DFT results

Q: What does MACE-MPA-0 (machine-learned potential) give for GaTaO<sub>4</sub> [Cmmm]?
A: The incompressibility is 173 GPa.

Task: estimate the BEEF-vdW result for ZrIrAuZn [I-4m2].
Answer: calculated band gap E<sub>g</sub> 0.00 eV

Q: What does GGA-PBEsol give for MnAg<sub>2</sub>SnTe<sub>4</sub> [I-42m]?
A: The atomic volume is 31.3 Å³ per atom.

Q: What does r²SCAN give for PdNiAuIn [Pmmm]?
A: The lowest optical-branch frequency at the BZ center (negative for an imaginary mode) is 85.84 cm⁻¹.

Task: estimate the r²SCAN result for SnGe<sub>2</sub>Si<sub>2</sub>C [P1].
Answer: electronic density of states near the Fermi level (within about 0.4 eV) 0.049 states/eV per atom, max. Γ phonon freq. (computed cell) 778.2 cm⁻¹ and energy relative to the composition-weighted average of Ge<sub>3</sub>Si<sub>2</sub>C and Sn<sub>3</sub>Si<sub>2</sub>C in their Imm2 forms -4.162 meV atom⁻¹

Q: What does GGA-PBEsol give for YCu<sub>3</sub>Ge [P4mm]?
A: The atomic volume is 15.9 Å³ per atom.

Task: estimate the PET-OMat-S (machine-learned potential) result for TiCu2Al [Fm-3m] (-1.6% biaxial strain in the (001) plane) (remark: without LO-TO splitting).
Answer: highest Γ-point phonon frequency 294 cm⁻¹

Q: What does optB88-vdW give for BaPdSn<sub>3</sub> [Fmm2]?
A: The electronic density of states near the Fermi level (within about 0.4 eV) is 0.401 states/eV per atom.